Calculated properties

Q: What does HSE06 give for In$_{2}$CuAu$_{3}$Sn$_{3}$ (space group #156) (remark: doubtful: it includes the strain energy of another functional's geometry)?
A: The formation energy is -0.1 eV per atom.

Task: estimate the HSE06 result for ZrRh5Al4 (space group P4/mmm) (remark: doubtful: it includes the strain energy of another functional's geometry).
Answer: formation energy -1.3 eV per atom

Q: What does HSE06 give for AgAl$_{3}$AsPTe$_{2}$ (space group #24)?
A: The formation energy is -0.5 eV per atom.

Task: estimate the PBEsol result for Mg$_{3}$InO (space group #221).
Answer: formation energy -1.0 eV per atom

Q: What does LDA give for VNbO$_{4}$ (space group #12) (remark: doubtful: it includes the strain energy of another functional's geometry)?
A: The formation energy is -2.9 eV per atom.

Task: estimate the PBEsol result for Ba$_{2}$Pb$_{2}$Ta$_{3}$NbO$_{12}$ (space group #107).
Answer: formation energy -2.6 eV per atom

Q: What does PET-MAD-S 1.6 (machine-learned potential) give for TaNb3As2P2 (space group Cm)?
A: The formation energy is -0.9 eV per atom.

Q: What does r2SCAN give for PbSn$_{2}$S$_{2}$Se (space group #36) (remark: doubtful: it includes the strain energy of another functional's geometry)?
A: The formation energy is -0.5 eV per atom.

Task: estimate the r²SCAN+SOC result for Ca$_{3}$Nb$_{3}$Ir$_{6}$Al$_{2}$Zn (space group #22).
Answer: formation energy -0.6 eV per atom

Task: estimate the SOGGA result for Pd$_{2}$Co$_{2}$Ni$_{2}$Si$_{2}$Ge (space group #6).
Answer: formation energy -0.5 eV per atom

Q: What does SevenNet-l3i5+D3(BJ) (machine-learned potential) give for high tridymite (SiO$_{2}$)?
A: The formation energy is -2.8 eV per atom.
In the lab, SiO2 (α-quartz, P3121) shows a formation enthalpy of -911 kJ/mol, or -3.15 eV/atom (298 K).

Q: What does HSE06 give for Eu4NiPtCu2Al8 (space group Cm) (remark: doubtful: it includes the strain energy of another functional's geometry)?
A: The formation energy is -0.5 eV per atom.